Calculated properties

We ran RPA@r²SCAN on MoW2Ru3Ni6 (space group C2/m) and found that its formation energy is 0.01 eV/atom. We ran HSE06 hybrid DFT on SrAl2PtPb (space group I4mm) and found that its formation energy is -0.73 eV/atom.